Simulation summary

## Zn₂Cd₂AsPI₂ (Pc, monoclinic)
r2SCANh results
calculated min. direct gap: 2.27 eV
ρ: 5.03 g/cm^3
formation energy with respect to competing phases: 12 meV/atom

## Ca2CrRe2O12 (C2/c)
DFT-r2SCAN results
E_form: -2.3 eV atom⁻¹

## Rh₂BaP₄(312) (I4/mmm, tetragonal)
DFT-r2SCAN results
surface energy: 0.8 J/m²

## Ga₂IrTa₇ (P2/m, monoclinic)
DFT-r2SCAN results
bulk elastic modulus: 214 GPa

## Nb₄ZnS₈ (P6₃/mmc, hexagonal)
DFT-r2SCAN results
E_form: -1.2 eV atom⁻¹

## Sn₃GeS₈ (P4̄, tetragonal)
DFT-HSE06 results
calculated min. direct gap: 2.96 eV

## Ir2Cd3 (P4132)
DFT-r2SCAN results
ρ: 13.65 g/cm^3
formation energy with respect to competing phases: 127 meV/atom
cohesive energy (E_coh): 3.44 eV atom⁻¹
density of states at the Fermi level: 0.69 per eV per atom

## zinc chromate (I4̄, tetragonal)
DFT-HSE06 results
calculated min. direct gap: 4.06 eV

## thallium hexafluorosilicate (P3̄m1, trigonal)
DFT-r2SCAN results
formation energy with respect to competing phases: -51 meV/atom

## AlCa₂SrO₄F (I4/mcm, tetragonal)
DFT-r2SCAN results
magnetic moment per atom: 0.0 Bohr magnetons per atom

## VFeSi₂O₆ (Pbca, orthorhombic)
r2SCAN+U results
ρ: 3.91 g/cm^3
formation energy with respect to competing phases: 35 meV/atom

## CrCl2F (Immm)
r2SCAN+U+rVV10 results
E_form: -1.9 eV atom⁻¹

## Ti₃Zn₄Ge₃O₁₆(11̄1) (P1, triclinic)
DFT-r2SCAN results
remark: may be polar
surface energy: 1.1 J/m²

## Al₄Rh₃Fe (P4/mmm, tetragonal)
DFT-r2SCAN results
ρ: 7.58 g/cm^3
formation energy with respect to competing phases: 13 meV/atom
cohesive energy (E_coh): 5.34 eV atom⁻¹
density of states at the Fermi level: 0.15 per eV per atom

## In₃BiSe₆ (C2/m, monoclinic)
r2SCAN+rVV10 results
calculated bandgap energy: 0.9 eV

## InHg₅Ca₂(001) (Pmmn, orthorhombic)
DFT-r2SCAN results
remark: on (001), next to Ca
DFT-r2SCAN reaction barrier for CO₂ dissociation starting from the free molecule and clean surface: 0.79 eV
dissociation barrier of adsorbed CO₂ (r2SCAN): 1.39 eV
r2SCAN transition-state energy for CO₂ dissociation: 0.79 eV
adsorption energy ΔE_ads of CO₂ dissociated into neighboring fragments, calculated with r2SCAN: 0.65 eV